DFT results

transition-state theory on rev-vdW-DF2//r2SCAN+rVV10 gives the reaction SnCl4 → SnCl3* + Cl* on a-SiO2 in the dried state (surface concentration of free OH: 1.4/nm²) with Si sites that are strained and exposed (surface cell area 1.45 nm², p = 10 Pa) (remark: this method missed its lab check on sticking probabilities; an unconfirmed saddle; one patch of a glass that a learned potential made; the slab has a lower form; with estimated vibrations) a log10 of the forward rate constant from the adsorbed state (s⁻¹) at 250 °C of 7.5. transition-state theory on optB88-vdW//r2SCAN+rVV10 gives the reaction O-[C5H13O2Si]* + Hf(NMe2)4 → O-Hf(NMe2)3* + [C5H13O2Si]NMe2 (Hf(NMe2)4 = tetrakis(dimethylamido)hafnium) at a full inhibitor layer of trimethoxy(propyl)silane (bound by Si(nPr)(OMe)3 + H* → SiC5H13O2* + CH4O; 2.0 per nm²), less one molecule per cell, on amorphous WO3 with 4.1 OH per nm² (a model of tungsten's native oxide) (1.46 nm² cell, gas at 10 Pa) (remark: not checked against measurements; from a constrained structure, not a true saddle; one patch of a glass that a learned potential made; with estimated vibrations) a log10 of the forward rate constant from the adsorbed state (s⁻¹) at 250 °C of -7.1. transition-state theory on HSE06-D3(BJ)//r2SCAN+rVV10 gives the reaction [C5H7O2]* + Mo(NMe2)4 → NMe2* + [C5H7O2]Mo(NMe2)3* (Mo(NMe2)4 = tetrakis(dimethylamido)molybdenum) at a full inhibitor layer of acetylacetone (enol) (bound by Hacac + OH* → C5H7O2* + H2O; 3.6 per nm²), less one molecule per cell, on amorphous Al2O3 with 7.2 OH/nm² (surface cell area 1.11 nm², p = 10 Pa) (remark: not checked against measurements; a higher saddle may lie on the way; an unconfirmed saddle; one patch of a glass that a learned potential made; the slab has a lower form; with estimated vibrations) a log10 of the forward rate constant from the adsorbed state (s⁻¹) at 250 °C of -17.9. transition-state theory on rev-vdW-DF2//r2SCAN+rVV10 gives the reaction [C5H7O2]* + MoF6 → F* + [C5H7O2]MoF5* at a full inhibitor layer of acetylacetone (enol) (bound by Hacac → C5H7O2* + ½ H2; 2.7 per nm²) on bare W(110) (1.48 nm² cell, gas at 10 Pa) (remark: not checked against measurements; each molecule is taken to wait as the bound ion; from a constrained structure, not a true saddle; its electronic state is in doubt; the adsorbed precursor is ionized, so this holds only at about one per cell; with estimated vibrations) a log10 of the forward rate constant from the adsorbed state (s⁻¹) at 400 °C of 2.5. transition-state theory on optB88-vdW//r2SCAN+rVV10 predicts that the reaction [C5H4N]* + MoO2Cl2 → Cl* + [C5H4N]MoO2Cl* at a full inhibitor layer of pyridine (bound by pyridine → C5H4N* + ½ H2; 4.5 per nm²) on bare (100) face of TiN (surface cell area 1.78 nm², p = 10 Pa) (remark: not checked against measurements; from a constrained structure, not a true saddle; the adsorbed precursor is ionized, so this holds only at about one per cell; the top may be a constrained point on the way into the layer; with estimated vibrations) has a log10 of the forward rate constant from the adsorbed state (s⁻¹) at 400 °C of -4.9. transition-state theory on rev-vdW-DF2//r2SCAN+rVV10 gives the reaction [C6H6N]* + Hf(MeCp)2Me(OMe) → Me* + [C6H6N]Hf(MeCp)2(OMe)* (Hf(MeCp)2Me(OMe) = methoxo(methyl)bis(methylcyclopentadienyl)hafnium) at a full inhibitor layer of aniline (bound by aniline → C6H6N* + ½ H2; 1.9 per nm²) on bare Ru(0001) slab (surface cell area 1.57 nm², p = 10 Pa) (remark: not checked against measurements; with estimated vibrations) a log10 of the forward rate constant from the adsorbed state (s⁻¹) at 250 °C of 5.8. transition-state theory on ωB97M-V//r2SCAN+rVV10 predicts that the reaction [C2F3O2]* + MoO2Cl2 → Cl* + [C2F3O2]MoO2Cl at a full inhibitor layer of CF3COOH (bound by CF3COOH + NH2* → C2O2F3* + NH3; 3.4 per nm²) on amorphous Si3N4 with surface densities of 4.3 NH2 and 4.3 NH per nm² (surface cell area 1.16 nm², p = 10 Pa) (remark: not checked against measurements; its edge-sharing tetrahedra may be unusually reactive; one patch of a glass that a learned potential made; the slab has a lower form; with estimated vibrations) has a log10 of the forward rate constant from the adsorbed state (s⁻¹) at 400 °C of -2.6. transition-state theory on rev-vdW-DF2//r2SCAN+rVV10 predicts that the reaction Ru(dmbd)(CO)3 → C9H9O3Ru* + H* (by C-H scission; Ru(dmbd)(CO)3 = tricarbonyl(2,3-dimethylbutadiene)ruthenium) on a-MoO3 with 4.1 OH/nm² (Mo native oxide model) (surface cell area 1.46 nm², p = 10 Pa) (remark: this method missed its lab check on sticking probabilities; an electron probably moves on adsorption; from a constrained structure, not a true saddle; one patch of a glass that a learned potential made; with estimated vibrations) has a log10 of the forward rate constant from the adsorbed state (s⁻¹) at 250 °C of -0.1. transition-state theory on HSE06-D3(BJ)//r2SCAN+rVV10 predicts that the reaction O-H* + HfCl4 → O-HfCl3* + HCl at a full inhibitor layer of acetylacetone (enol) (bound by Hacac + OH* → C5H7O2* + H2O; 3.3 per nm²) on amorphous HfO2 with 6.7 OH per nm² (1.19 nm² cell, gas at 10 Pa) (remark: not checked against measurements; from a constrained structure, not a true saddle; one patch of a glass that a learned potential made; the top may be a constrained point on the way into the layer; with estimated vibrations) has a log10 of the forward rate constant from the adsorbed state (s⁻¹) at 250 °C of 7.4. transition-state theory on rev-vdW-DF2//r2SCAN+rVV10 predicts that the reaction O-[C3H9Si]* + Hf(NMe2)4 → O-Hf(NMe2)3* + [C3H9Si]NMe2 (Hf(NMe2)4 = tetrakis(dimethylamido)hafnium) at a full inhibitor layer of (dimethylamino)trimethylsilane (bound by SiMe3(NMe2) + H* → SiC3H9* + C2H7N; 3.9 per nm²), less one molecule per cell, on amorphous Ta2O5 with 4.7 OH/nm² (surface cell area 1.27 nm², p = 10 Pa) (remark: not checked against measurements; from a constrained structure, not a true saddle; one patch of a glass that a learned potential made; the slab has a lower form; with estimated vibrations) has a log10 of the forward rate constant from the adsorbed state (s⁻¹) at 250 °C of -10.6. transition-state theory on rev-vdW-DF2//r2SCAN+rVV10 gives the reaction Ta(NMe2)5 → C10H29N5Ta* + H* (by C-H scission; Ta(NMe2)5 = pentakis(dimethylamido)tantalum) at a full inhibitor layer of butanethiol (bound by BuSH → C4H9S* + ½ H2; 6.1 per nm²), less one molecule per cell, on bare Cu(111) slab (surface cell area 1.48 nm², p = 10 Pa) (remark: not checked against measurements; a surface atom is drawn up, over an unknown barrier; from a constrained structure, not a true saddle; with estimated vibrations) a log10 of the forward rate constant from the adsorbed state (s⁻¹) at 250 °C of -17.1. transition-state theory on optB88-vdW//r2SCAN+rVV10 predicts that the reaction Mo(NMe2)4 → Mo(NMe2)3* + NMe2* (Mo(NMe2)4 = tetrakis(dimethylamido)molybdenum) at a full inhibitor layer of butanethiol (bound by BuSH → C4H9S* + ½ H2; 5.9 per nm²), less one molecule per cell, on bare Mo(110) (1.54 nm² cell, gas at 10 Pa) (remark: not checked against measurements; from a constrained structure, not a true saddle; its electronic state is in doubt; with estimated vibrations) has a log10 of the forward rate constant from the adsorbed state (s⁻¹) at 250 °C of -48.9. transition-state theory on rev-vdW-DF2//r2SCAN+rVV10 gives the reaction Hf(NMe2)4 → Hf(NMe2)3* + NMe2* (Hf(NMe2)4 = tetrakis(dimethylamido)hafnium) at a full inhibitor layer of (dimethylamino)trimethylsilane (bound by SiMe3(NMe2) → SiC5H14N* + ½ H2; 2.0 per nm²) on bare Co(0001) slab (surface cell area 1.47 nm², p = 10 Pa) (remark: not checked against measurements; a structure isn't fully relaxed; from a constrained structure, not a true saddle; the inhibitors move aside, over an unknown barrier; with estimated vibrations) a log10 of the forward rate constant from the adsorbed state (s⁻¹) at 250 °C of -12.5. transition-state theory on rev-vdW-DF2//r2SCAN+rVV10 predicts that the reaction Si-H* + MoOF4 → Si-(MoOF4·H)* on silicon (100) surface, 2×1 dimer reconstruction, with one hydrogen atom on each dimer atom (surface cell area 1.18 nm², p = 10 Pa) (remark: this method missed its lab check on sticking probabilities; an electron probably moves on adsorption; with estimated vibrations) has a log10 of the forward rate constant from the adsorbed state (s⁻¹) at 250 °C of 3.2.